Computed values

RuCo2Si6 (space group P-3m1), +2% biaxial strain in the (11-20) plane by LDA (remark: doubtful) → total energy per atom referenced to zero strain 9.069 meV/atom
GeSi5C5Sn (space group P3m1), +0.5% biaxial strain in the (0001) plane by PET-OMat-S (machine-learned potential) → total energy per atom referenced to zero strain 0.514 meV/atom, average in-plane stress (σ_xx + σ_yy)/2 (tensile > 0) 1.336 GPa
CaH12O6Br2 (space group P321), +0.5% uniaxial strain along [0001] by MACE-MPA-0 (machine-learned potential) → total energy per atom referenced to zero strain 0.022 meV/atom, σ_uniaxial (tensile > 0) 0.126 GPa
Ba3ZrTi2O9 (space group P4mm), +2% biaxial strain in the (001) plane by PBEsol → total energy per atom referenced to zero strain 9.303 meV/atom, average in-plane stress (σ_xx + σ_yy)/2 (tensile > 0) 5.887 GPa
Ti8C5 (space group R-3m), -1.5% biaxial strain in the (0001) plane by PET-MAD-S 1.6 (machine-learned potential) → total energy per atom referenced to zero strain 6.919 meV/atom, average in-plane stress (σ_xx + σ_yy)/2 (tensile > 0) -5.971 GPa
SiGe3 (space group P-4m2), +3.6% biaxial strain in the (001) plane, other dimensions held by PBEsol → total energy per atom referenced to zero strain 29.19 meV/atom, average in-plane stress (σ_xx + σ_yy)/2 (tensile > 0) 5.248 GPa
Na4LiBr5 (space group I4/mmm), +1% uniaxial strain along [001] by r2SCAN → total energy per atom referenced to zero strain 0.328 meV/atom, σ_uniaxial (tensile > 0) 0.411 GPa
In6PAs5 (space group P3m1), +2.4% biaxial strain in the (0001) plane, other dimensions held by PBEsol → total energy per atom referenced to zero strain 12.71 meV/atom, average in-plane stress (σ_xx + σ_yy)/2 (tensile > 0) 2.918 GPa
Ge2STe (space group Pm), +1.6% biaxial strain in the (100) plane by PET-OMat-S (machine-learned potential) → total energy per atom referenced to zero strain 1.636 meV/atom, average in-plane stress (σ_xx + σ_yy)/2 (tensile > 0) 0.594 GPa
dicalcium ruthenate (space group Cmce), +2% biaxial strain in the (001) plane by PET-OMat-S (machine-learned potential) → total energy per atom referenced to zero strain 5.849 meV/atom, average in-plane stress (σ_xx + σ_yy)/2 (tensile > 0) 3.618 GPa
TiSi2O6 (space group C2), +1.6% biaxial strain in the (001) plane, other dimensions held by PET-MAD-S 1.6+D3(BJ) (machine-learned potential) → total energy per atom referenced to zero strain 1.381 meV/atom, average in-plane stress (σ_xx + σ_yy)/2 (tensile > 0) 0.898 GPa
3C-silicon carbide, +1% biaxial strain in the (001) plane by Tersoff (force field) → total energy per atom referenced to zero strain 2.672 meV/atom, average in-plane stress (σ_xx + σ_yy)/2 (tensile > 0) 4.091 GPa
PdNiSi2 (space group Pmc21), -2.4% uniaxial strain along [100] by PBEsol (remark: doubtful) → total energy per atom referenced to zero strain 2.427 meV/atom
CdGeSb2Te5 (space group P3m1), -0.75% biaxial strain in the (0001) plane by rev-vdW-DF2 → total energy per atom referenced to zero strain 0.832 meV/atom, average in-plane stress (σ_xx + σ_yy)/2 (tensile > 0) -0.501 GPa
LiOH (space group R3m), -3% uniaxial strain along [0001] by PBEsol → total energy per atom referenced to zero strain 2.547 meV/atom, σ_uniaxial (tensile > 0) -3.138 GPa
WMoN2 (space group P3m1), +1.2% biaxial strain in the (0001) plane by PET-MAD-S 1.6 (machine-learned potential) → total energy per atom referenced to zero strain 2.249 meV/atom, average in-plane stress (σ_xx + σ_yy)/2 (tensile > 0) 2.715 GPa
sulphur (space group P3221), -3% uniaxial strain along [1-100] by PET-MAD-S 1.6+D3(BJ) (machine-learned potential) → total energy per atom referenced to zero strain 0.220 meV/atom, σ_uniaxial (tensile > 0) -0.132 GPa
Pt2GeSi (space group Pmc21), +1% biaxial strain in the (001) plane by SevenNet-0 (machine-learned potential) → total energy per atom referenced to zero strain 1.049 meV/atom, average in-plane stress (σ_xx + σ_yy)/2 (tensile > 0) 1.017 GPa
TaNbAsP (space group Imm2), +1.5% biaxial strain in the (001) plane by MACE-MPA-0 (machine-learned potential) → total energy per atom referenced to zero strain 8.534 meV/atom, average in-plane stress (σ_xx + σ_yy)/2 (tensile > 0) 5.381 GPa
HfSSe, two-dimensional crystal, +1.6% biaxial strain in its plane by PET-OMat-S (machine-learned potential) → total energy per atom referenced to zero strain 5.608 meV/atom, mean normal membrane stress (tension positive) 1.352 N/m
LiMgPt4 (space group P-6), +3.6% biaxial strain in the (0001) plane by MACE-MPA-0 (machine-learned potential) → total energy per atom referenced to zero strain 31.54 meV/atom, average in-plane stress (σ_xx + σ_yy)/2 (tensile > 0) 8.286 GPa
NbPtS4, sheet, +1.2% biaxial strain in its plane by PET-OMat-S (machine-learned potential) → total energy per atom referenced to zero strain 1.904 meV/atom, mean normal membrane stress (tension positive) 0.712 N/m
zinc-blende cadmium selenide, +0.75% biaxial strain in the (111) plane by PBE+D4 → total energy per atom referenced to zero strain 0.811 meV/atom, average in-plane stress (σ_xx + σ_yy)/2 (tensile > 0) 0.598 GPa
LN (space group C2/m), +1.6% uniaxial strain along [100] by MACE-MPA-0 (machine-learned potential) → total energy per atom referenced to zero strain 1.262 meV/atom, σ_uniaxial (tensile > 0) 2.065 GPa